tetragonal CaRhAsF (space group P4/nmm) / DFT (r2SCAN) / ΔH_f -2.14 eV/atom